Computed values

With GAM, we obtain for WInLaO₆ in P312 a theoretical E_gap of 2.67 eV.
Calculations on Sn3GeS4Se4 in P2/m with evGW0@r2SCAN yield a theoretical E_gap of 1.43 eV.
With r2SCAN, we obtain for CuPd₃Pt₂ in P4/mmm a theoretical E_gap of 0.00 eV.
With DD-RSH-CAM, we obtain for half-Heusler PbPtHf in F-43m a theoretical E_gap of 0.82 eV.
With r2SCAN, we obtain for CaCd₃O₄ in Cmmm ((001) plane strained biaxially by -0.5%) a theoretical E_gap of 0.74 eV.
With vdW-DF-cx, we obtain for ZrLiCsF₆ in P312 ((0001) plane strained biaxially by -3%) a theoretical E_gap of 7.05 eV.
Calculations on GaInPAs in Pmm2 ((001) plane strained biaxially by +0.8%) with M08-SO yield a theoretical E_gap of 2.65 eV.
With HSE06, we obtain for IrRuMoO₆ in P3m1 ((0001) plane strained biaxially by -3.6%) (remark: doubtful) a theoretical E_gap of 0.51 eV.
With PBEsol, we obtain for Ag₂Nb in P6/mmm (lattice fixed to that of NbCu₂) a theoretical E_gap of 0.00 eV.
With HSE06, we obtain for Na2Bi2O2SSe in Cmm2 (P4mm order) a theoretical E_gap of 1.66 eV.
Calculations on CuBGe₄N₄ in P-43m with SCAN yield a theoretical E_gap of 0.74 eV.
With PBEsol+D3(BJ), we obtain for C₁₄H₄S₁₂ in P-1 (at 2 GPa) a theoretical E_gap of 0.73 eV.